Calculated properties

When SrGa2 (P6/mmm) is calculated with DFT-r2SCAN, the r2SCAN resistivity of a square wire of width 8 nm at 300 K, including any spin-orbit correction is 39.1 μΩ-cm, the Drude relaxation time at 300 K (r2SCAN, with any spin-orbit correction) is 11.7 fs, the phonon-limited resistivity at 77 K from the Ziman formula (r2SCAN, including any spin-orbit correction) is 4.95 μΩ-cm, the plasma frequency ωp (r²SCAN, with any spin-orbit correction) is 3.89 eV, the d ln ρe-ph/dT at T = 300 K (r2SCAN, SOC-corrected where applicable) is 0.354 % per K and the ratio of the largest to the smallest principal resistivity is 2.44.
When NaTl-type LiCd (Fd3̄m) is calculated with DFT-r2SCAN, the r2SCAN resistivity of a square wire of width 8 nm at 300 K, including any spin-orbit correction is 20.3 μΩ-cm, the Drude relaxation time at 300 K (r2SCAN, with any spin-orbit correction) is 10.6 fs, the phonon contribution to the electrical resistivity at 77 K (Ziman formula) is 1.44 μΩ-cm, the plasma frequency ωp (r²SCAN, with any spin-orbit correction) is 7.47 eV, the d ln ρe-ph/dT at T = 300 K (r2SCAN, SOC-corrected where applicable) is 0.364 % per K and the ρ_max/ρ_min over directions (r2SCAN, SOC-corrected where applicable) is 1.00.
We ran DFT-r2SCAN on Ag₂In (C2/c) and found that its r2SCAN resistivity of a square wire of width 8 nm at 300 K, including any spin-orbit correction is 18.2 μΩ-cm, its electron mean free time in the Drude model at 300 K is 11.6 fs, its phonon-limited resistivity at 77 K from the Ziman formula (r2SCAN, including any spin-orbit correction) is 1.55 μΩ-cm, its unscreened plasma frequency ωp from the r²SCAN functional is 7.66 eV, its d ln ρe-ph/dT at T = 300 K (r2SCAN, SOC-corrected where applicable) is 0.342 % per K and its ρ_max/ρ_min over directions (r2SCAN, SOC-corrected where applicable) is 1.14.
When LaMg₄Pd (Cmcm) (spin-orbit: if heavy) is calculated with DFT-r2SCAN, the r2SCAN resistivity of a square wire of width 8 nm at 300 K, including any spin-orbit correction is 37.7 μΩ-cm.
When TiMoTc₂ (Fm3̄m) is calculated with DFT-r2SCAN, the r2SCAN resistivity of a square wire of width 8 nm at 300 K, including any spin-orbit correction is 33.8 μΩ-cm, the electron mean free time in the Drude model at 300 K is 24.77 fs, the phonon-limited resistivity at 77 K from the Ziman formula (r2SCAN, including any spin-orbit correction) is 1.06 μΩ-cm, the unscreened plasma frequency ωp from the r²SCAN functional is 4.28 eV, the d ln ρe-ph/dT at T = 300 K (r2SCAN, SOC-corrected where applicable) is 0.389 % per K and the ρ_max/ρ_min over directions (r2SCAN, SOC-corrected where applicable) is 1.00.
We ran DFT-r2SCAN on Sc5SiS4 (I4/m) and found that its r2SCAN resistivity of a square wire of width 8 nm at 300 K, including any spin-orbit correction is 29.9 μΩ-cm, its Drude relaxation time at 300 K (r2SCAN, with any spin-orbit correction) is 9.6 fs, its phonon-limited resistivity at 77 K from the Ziman formula (r2SCAN, including any spin-orbit correction) is 2.40 μΩ-cm, its plasma frequency ωp (r²SCAN, with any spin-orbit correction) is 4.79 eV, its d ln ρe-ph/dT at T = 300 K (r2SCAN, SOC-corrected where applicable) is 0.386 % per K and its ρ_max/ρ_min over directions (r2SCAN, SOC-corrected where applicable) is 1.21.
We ran DFT-r2SCAN on Er₂CuS (Cmcm) and found that its r2SCAN resistivity of a square wire of width 8 nm at 300 K, including any spin-orbit correction is 37.4 μΩ-cm, its Drude relaxation time at 300 K (r2SCAN, with any spin-orbit correction) is 11.4 fs, its phonon-limited resistivity at 77 K from the Ziman formula (r2SCAN, including any spin-orbit correction) is 6.49 μΩ-cm, its unscreened plasma frequency ωp from the r²SCAN functional is 3.55 eV, its d ln ρe-ph/dT at T = 300 K (r2SCAN, SOC-corrected where applicable) is 0.352 % per K and its ρ_max/ρ_min over directions (r2SCAN, SOC-corrected where applicable) is 4.09.
We ran DFT-r2SCAN on Sc₅Si₃ (P6₃/mcm) and found that its r2SCAN resistivity of a square wire of width 8 nm at 300 K, including any spin-orbit correction is 122.7 μΩ-cm, its electron mean free time in the Drude model at 300 K is 15.2 fs, its phonon-limited resistivity at 77 K from the Ziman formula (r2SCAN, including any spin-orbit correction) is 12.67 μΩ-cm, its unscreened plasma frequency ωp from the r²SCAN functional is 1.84 eV, its d ln ρe-ph/dT at T = 300 K (r2SCAN, SOC-corrected where applicable) is 0.380 % per K and its ρ_max/ρ_min over directions (r2SCAN, SOC-corrected where applicable) is 1.24.
When Y₅Zr₃N₈ (R3̄m) is calculated with DFT-r2SCAN, the r2SCAN resistivity of a square wire of width 8 nm at 300 K, including any spin-orbit correction is 34.0 μΩ-cm, the Drude relaxation time at 300 K (r2SCAN, with any spin-orbit correction) is 10.5 fs, the phonon-limited resistivity at 77 K from the Ziman formula (r2SCAN, including any spin-orbit correction) is 0.88 μΩ-cm, the plasma frequency ωp (r²SCAN, with any spin-orbit correction) is 5.56 eV, the d ln ρe-ph/dT at T = 300 K (r2SCAN, SOC-corrected where applicable) is 0.469 % per K and the ρ_max/ρ_min over directions (r2SCAN, SOC-corrected where applicable) is 1.02.
When Ti₃ON₃ (I4̄3m) is calculated with DFT-r2SCAN, the r2SCAN resistivity of a square wire of width 8 nm at 300 K, including any spin-orbit correction is 181.3 μΩ-cm, the Drude relaxation time at 300 K (r2SCAN, with any spin-orbit correction) is 8.2 fs, the phonon-limited resistivity at 77 K from the Ziman formula (r2SCAN, including any spin-orbit correction) is 11.60 μΩ-cm, the unscreened plasma frequency ωp from the r²SCAN functional is 2.07 eV, the d ln ρe-ph/dT at T = 300 K (r2SCAN, SOC-corrected where applicable) is 0.451 % per K and the ρ_max/ρ_min over directions (r2SCAN, SOC-corrected where applicable) is 1.00.
When La2Cu4Zn5 (Fmmm) is calculated with DFT-r2SCAN, the r2SCAN resistivity of a square wire of width 8 nm at 300 K, including any spin-orbit correction is 45.1 μΩ-cm, the Drude relaxation time at 300 K (r2SCAN, with any spin-orbit correction) is 9.3 fs, the phonon-limited resistivity at 77 K from the Ziman formula (r2SCAN, including any spin-orbit correction) is 6.32 μΩ-cm, the plasma frequency ωp (r²SCAN, with any spin-orbit correction) is 4.04 eV, the d ln ρe-ph/dT at T = 300 K (r2SCAN, SOC-corrected where applicable) is 0.348 % per K and the ratio of the largest to the smallest principal resistivity is 1.48.
We ran DFT-r2SCAN on Ti₂AlC MAX phase and found that its r2SCAN resistivity of a square wire of width 8 nm at 300 K, including any spin-orbit correction is 16.8 μΩ-cm, its Drude relaxation time at 300 K (r2SCAN, with any spin-orbit correction) is 28.1 fs, its phonon-limited resistivity at 77 K from the Ziman formula (r2SCAN, including any spin-orbit correction) is 0.66 μΩ-cm, its plasma frequency ωp (r²SCAN, with any spin-orbit correction) is 3.95 eV, its d ln ρe-ph/dT at T = 300 K (r2SCAN, SOC-corrected where applicable) is 0.449 % per K and its ρ_max/ρ_min over directions (r2SCAN, SOC-corrected where applicable) is 3.95.
When Y₂MoRu₃ (P6₃/mmc) (spin-orbit: if heavy) is calculated with DFT-r2SCAN, the r2SCAN resistivity of a square wire of width 8 nm at 300 K, including any spin-orbit correction is 41.6 μΩ-cm.
When BaAgIn₄ (Cmcm) is calculated with DFT-r2SCAN, the r2SCAN resistivity of a square wire of width 8 nm at 300 K, including any spin-orbit correction is 52.7 μΩ-cm, the electron mean free time in the Drude model at 300 K is 6.69 fs, the phonon-limited resistivity at 77 K from the Ziman formula (r2SCAN, including any spin-orbit correction) is 8.98 μΩ-cm, the unscreened plasma frequency ωp from the r²SCAN functional is 4.35 eV, the d ln ρe-ph/dT at T = 300 K (r2SCAN, SOC-corrected where applicable) is 0.338 % per K and the ρ_max/ρ_min over directions (r2SCAN, SOC-corrected where applicable) is 1.43.
When LaIn₄ (Cmmm) (spin-orbit: if heavy) is calculated with DFT-r2SCAN, the r2SCAN resistivity of a square wire of width 8 nm at 300 K, including any spin-orbit correction is 46.5 μΩ-cm.
When CaCoSiN (P4/nmm) is calculated with DFT-r2SCAN, the r2SCAN resistivity of a square wire of width 8 nm at 300 K, including any spin-orbit correction is 94.7 μΩ-cm, the Drude relaxation time at 300 K (r2SCAN, with any spin-orbit correction) is 23.4 fs, the phonon-limited resistivity at 77 K from the Ziman formula (r2SCAN, including any spin-orbit correction) is 5.17 μΩ-cm, the plasma frequency ωp (r²SCAN, with any spin-orbit correction) is 1.95 eV, the d ln ρe-ph/dT at T = 300 K (r2SCAN, SOC-corrected where applicable) is 0.421 % per K and the ρ_max/ρ_min over directions (r2SCAN, SOC-corrected where applicable) is 2.86.